Simulation summary

According to RPBE on r²SCAN geometries, platinum diffusion via vacancies in Nb1 Si2 in P6_222 (substituting for Nb, as a complex with a vacant Nb site) (remark: the same calculation in r2SCAN missed its lab check; an upper bound) has an activation energy of diffusion at a fixed vacancy concentration of 4.29 eV.